First-principles data

Formula & Space group & Theory & Remark & Result \\
\hline
CaAlBSnO6 & R3 & PET-OMat-S (machine-learned potential) & - & minimum optical phonon frequency ω$_{min}$ at the Γ point (imaginary modes negative) 75.99 cm-1 \\
Ru$_{3}$NiAl$_{4}$ & #65 & DFT (r2SCAN) & - & maximum first-shell bond length around nickel 3.001 angstrom \\
Ni$_{2}$Ge & #194 & PET-OMat-S (machine-learned potential) & - & V/N 11.8 Å3/atom \\
Ni$_{2}$Cu$_{3}$ & #164 & MS1 & doubtful: it includes the strain energy of another functional's geometry & E$_{f}$ 0.33 eV atom⁻¹ \\